Calculated properties

Cr adsorbed on free-standing monolayer 1T-PtSe$_{2}$
functional: r2SCAN+rVV10
remark: the same atoms are lower as another defect; not checked against measurements
binding energy of the free neutral atom to the sheet (positive if bound): 1.96 eV